Computed values

r²SCAN+rVV10 run on Cs2KTbCl6 in Fm-3m finished: elastic modulus c11 = 52.4 GPa, elastic modulus c12 = 5.4 GPa, elastic modulus c44 = 4.5 GPa
r2SCAN run on Ba2Mn2P2N in C2/m finished: elastic modulus c11 = 133 GPa, elastic modulus c12 = 18.2 GPa, elastic modulus c13 = 25.8 GPa, elastic modulus c22 = 101 GPa, elastic modulus c23 = 43.9 GPa, elastic modulus c33 = 87.6 GPa